Computed values

HSE06 on r²SCAN geometries predicts that an O atom (bonded to 1 In, 1 Ga and 2 Zn; to 1 Ga and 2 Zn without the defect; 3.70 Å from the defect) at an O vacancy (charge +2; the missing O was bonded to 2 In and 2 Zn; nearest metals In at 2.0 Å, Zn at 2.5 Å, In at 2.6 Å, Zn at 3.1 Å and Zn at 3.3 Å) in low-density amorphous InGaZnO₄ (5.53 g/cm³) (remark: such values missed their lab check; a learned potential made the glass; includes a lasting rearrangement of the glass; the sign means little, as η is near 1) has a quadrupole coupling C_Q of ¹⁷O of 3.23 MHz.
LAK on r²SCAN geometries gives an O atom (bonded to 1 In and 2 Ga; 3.80 Å from the defect) at an O vacancy holding one H (charge +1; as H on metal; the missing O was bonded to 3 In and 1 Ga; nearest metals In at 2.1 Å, Ga at 2.2 Å, In at 2.3 Å, In at 2.7 Å and Zn at 3.0 Å) in amorphous In-Ga-Zn oxide (In:Ga:Zn = 4:1:1) (remark: such values missed their lab check; a learned potential made the glass) a quadrupole coupling C_Q of ¹⁷O of 4.01 MHz.